Simulation summary

[Sn(C₃H₂O₄)₂]2− in water, seesaw, singlet, ligand bound by 4 carboxyl O; ligand, in any protonation state: malonate / ωB97M-V/SMD//B3LYP-D4 with no outer waters / minimum Wiberg bond order between Sn and a carboxyl O of the ligand: 0.32 / maximum Sn–O(carboxyl) Wiberg bond index (WBI): 0.42